Simulation summary

According to PBEsol, Mg₁₄YSc (No. 123) has an average DOS within approximately ±0.4 eV of the Fermi level of 0.524 states/eV per atom.